DFT results

NiPd2Si (space group Cmcm)
functional: r2SCAN
E_f: -0.44 eV/atom

Cs4Ga2Se5 (space group P-1)
functional: HSE06
calculated bandgap energy: 3.25 eV

C3H10Mn2N2Se2 (space group Cmc21)
functional: r2SCAN+rVV10
E_f: -0.37 eV/atom

Ga4Pt3Sr (space group P4/mmm)
functional: r2SCAN
(ρλ)_max (worst transport axis): 21.8 ×10⁻¹⁶ Ω m²

Na2MoCl6 (space group R-3)
functional: HSE06
maximum absolute site-projected moment within Mo spheres: 1.41 Bohr magnetons

UPm2O6 (space group Immm)
functional: r2SCAN
remark: 4f levels left out
energy above hull (E_hull): 0.0 meV per atom
crystallographic density Dx: 8.62 g/cm^3

Pt7VCa2P3 (space group I-4m2)
functional: r2SCAN
cell volume per atom: 16.8 Å³/atom

Sn3Ba2 (space group Cmce)
functional: r2SCAN
C11: 45.0 GPa
C12: 23.4 GPa
C13: 26.7 GPa
C22: 58.6 GPa
C23: 25.1 GPa
C33: 54.4 GPa

SnAlAg (space group P21/m)
functional: r2SCAN
D(EF) with spin-orbit interaction: 0.34 per eV per atom

cubic PbCsCl3 (space group Pm-3m)
functional: r2SCAN+rVV10
average electron effective mass: 0.33 m_e

Sc4Co3In (space group P4/mmm)
functional: r2SCAN
magnetization: 0.12 T
degree of spin polarisation at the Fermi energy: 41 %

Al2ZnPd2Sc (space group P-3m1)
functional: r2SCAN
Drude plasma energy ħΩ_p: 5.48 eV
Fermi-surface rms average of vF: 6.62 ×10⁵ m/s
product of resistivity and mean free path: 11.2 ×10⁻¹⁶ Ω m²
lowest free-carrier plasma energy: 4.88 eV
maximum Drude plasma frequency: 5.75 eV
figure of merit ρλ along the optimal transport axis: 10.3 ×10⁻¹⁶ Ω m²

Ag4La3Ba (space group P4/mmm)
functional: r2SCAN
4d-projected electron count per Ag site in the occupied bands: 9.8
barycentre of the filled part of the Ag 4d band referenced to the Fermi energy: -4.98 eV

RhFeBaAs2 (space group I-4m2)
functional: r2SCAN
average spin moment per Fe atom including induced moments: 2.68 Bohr magnetons

HgPu(PO4)2 (space group C2/m)
functional: r2SCAN+U
distance between the nearest phosphorus and oxygen atoms: 1.53 Å
distance between the nearest mercury and oxygen atoms: 2.01 Å
distance between the nearest plutonium and oxygen atoms: 2.21 Å

GaRh2Mg (space group P4/mmm)
functional: r2SCAN
intensity reflection coefficient at 450 nm: 51 %
intensity reflection coefficient at 550 nm: 50 %
intensity reflection coefficient at 633 nm: 53 %
intensity reflection coefficient at 650 nm: 53 %